DFT results

r2SCAN+D3(BJ) run on BiSbSe3 (Pmn21) (remark: without LO-TO splitting) finished: highest-frequency Γ mode without LO–TO splitting = 215 1/cm
PET-OMat-S (machine-learned potential) run on VZnAl2 (I-4m2) finished: B0 = 113 GPa
HSE06 run on ZrRhNiIn (F-43m) finished: calculated bandgap energy = 0.00 eV
rVV10 run on TiSnO (P3m1), constrained to the HfSnO lattice finished: mean nearest-neighbour distance = 2.404 angstrom, average distance from the Ti site to its 3 nearest neighbors = 1.998 angstrom
PBEsol run on Y2ScRh3Ni3In3 (Imm2), -0.5% (010) biaxial strain finished: density of electronic states g(E) within roughly 0.4 eV on either side of the Fermi level = 0.653 states/eV per atom, strain-induced change in total energy = 0.522 meV atom⁻¹, mean in-plane normal stress in the tension-positive convention = -1.027 GPa
PBEsol run on NaBaHgSb (F-43m) finished: C44 = 10.79 GPa, Poisson's ratio νH in the Hill approximation = 0.316, longitudinal sound velocity vl (polycrystalline) = 2.662 km s⁻¹, S-wave velocity of the polycrystalline material = 1.381 km s⁻¹, θD^el = 146.5 K
r²SCAN run on LaInF6 (Fm-3m) (remark: doubtful) finished: hole effective mass (harmonic mean over directions) = 1.396 m_0
PET-MAD-S 1.6 (machine-learned potential) run on Pt7Al (Fm-3m) finished: atomic volume = 15.1 Å³/atom
MVS run on PbSnSeTe (R3m) finished: calculated smallest valence-to-conduction band gap at the same k-point = 0.337 eV
PBEsol run on cesium hydrogen sulfide (P21/m), +0.5% (010) biaxial strain finished: minimum optical phonon frequency ω_min at the Γ point (imaginary modes negative) = 15.78 1/cm, relative permittivity εr (electronic contribution, averaged over directions) = 2.973, long-wavelength refractive index n∞ averaged over polarisation directions = 1.724
BEEF-vdW run on Zr3O (R-3c) finished: minimum optical phonon frequency ω_min at the Γ point (imaginary modes negative) = 108.9 1/cm
optPBE-vdW run on KZrNO5 (C2/c) finished: calculated bandgap energy = 2.75 eV
HISS run on Nb2PtAl3 (Cmmm), +2% biaxial strain in the (001) plane finished: calculated bandgap energy = 0.00 eV
SevenNet-l3i5 (machine-learned potential) run on Cs2S2O5 (P1) finished: formation energy from the elements = -1.56 eV per atom; vs experimental value: Cs2S2O5 (phase not stated): formation enthalpy = -1.752 eV/atom (298 K)
AM05+U+SOC run on CaMnS2O8 (C2/m) finished: largest single-site spin moment (m_max) = 4.669 Bohr magnetons, largest single-atom μ_orb (magnitude) = 0.000 Bohr magnetons
rVV10 run on V3Te2 (I4/mmm) finished: atomic volume = 20.0 Å³/atom
r2SCAN+rVV10 run on CsRbIn2Br6 (Cm) (remark: doubtful: it includes the strain energy of another functional's geometry) finished: formation energy from the elements = -1.55 eV per atom
LDA run on cobalt disilicide (I4/mcm) finished: density of electronic states g(E) within roughly 0.4 eV on either side of the Fermi level = 0.349 states/eV per atom
r²SCAN run on ordered Mg0.75Zn0.25O (Pmm2) finished: first-shell Mg bond distance (max.) = 2.110 angstrom
LDA run on Ti5VAu2 (P-4m2) finished: density of electronic states g(E) within roughly 0.2 eV on either side of the Fermi level = 0.809 states/eV per atom
GW (G0W0@r2SCAN) run on Rb2ZnO2 (Ibam) finished: calculated bandgap energy = 3.92 eV
PBEsol run on HfTiIr2Ag2Ga2 (P-4m2) finished: C33 = 195.8 GPa, C44 = 60.91 GPa, Poisson's ratio νH in the Hill approximation = 0.428, longitudinal sound velocity vl (polycrystalline) = 4.136 km s⁻¹, S-wave velocity of the polycrystalline material = 1.471 km s⁻¹, θD^el = 199.0 K
SG4 run on AlP (P42/mnm), +1.5% biaxial strain in the (100) plane (remark: without LO-TO splitting) finished: highest-frequency Γ mode without LO–TO splitting = 454 1/cm
r²SCAN run on HgGa4Sb4Te (R3m), uniaxial strain ε = +2% along [11-20] (remark: doubtful: the gap is so narrow that the bands may be crossed or inverted) finished: calculated bandgap energy = 0.08 eV